{"formula": "CaAlSiH", "sg": "P3m1", "xc": "HSE", "calculated band gap [eV]": 0.87}
{"formula": "monoclinic Sr₂MgPoO₆", "sg": "P2₁/c, no. 14", "xc": "r²SCAN", "average volume per atom [Å3/atom]": 13.3}
{"formula": "tetragonal CuZn₂GaTe₄", "sg": "I4̄2m, no. 121", "xc": "DD-r2SCANH with spin-orbit coupling", "bandgap difference (lowest direct − fundamental, DD-r2SCANH) [eV]": 0.02}
{"formula": "tetragonal Tl₂Cu₈S₇", "sg": "I4̄m2, no. 119", "xc": "the learned potential PET-MAD, at its own relaxed structure and not DFT's", "MLIP-relaxed volume [Å3/atom]": 17.95, "MLFF-predicted E_form after MLFF relaxation [eV atom⁻¹]": -0.315, "energy relative to competing phases from a machine-learning potential at its own optimized geometries [meV/atom]": -3}